Calculated properties

According to LAK on r2SCAN geometries, an O atom (bonded to 2 In and 1 Ga; 2.64 Å from the defect) at interstitial H (charge -1; as H on metal; nearest metals Zn at 1.8 Å, In at 1.9 Å, In at 2.8 Å, Ga at 2.8 Å and In at 3.1 Å) in amorphous InGaZnO4 of low density (5.24 g/cm³) (remark: such values missed their lab check; a learned potential made the glass; usually not the lowest form at this charge) has a C_Q (e²qQ/h) of ¹⁷O of 5.18 MHz.